Formula  Symmetry  Case  Theory  Remark  Result
monoclinic Au₂I₄Mg  P2/m, monoclinic  -  r2SCAN  -  theoretical density 5.77 g/cm^3; formation energy ΔEcp relative to the most competing phases 67 meV/atom; E_coh 2.45 eV per atom
triclinic Hf₃Li₄Mg₂₄O₄₀Zn₈  P1, triclinic  -  HSE06  -  computed smallest valence-to-conduction band separation at the same k-point 5.50 eV; computed E_gap with SO coupling 5.39 eV
cubic BaO₂  Pa3̄, cubic  (201) surface  r²SCAN+rVV10  perhaps lowered by a distortion  specific surface energy 0.41 J/m^2
Zr2Ti3Si4  P41212  -  r2SCAN  -  rigidity modulus 109 GPa; E 263 GPa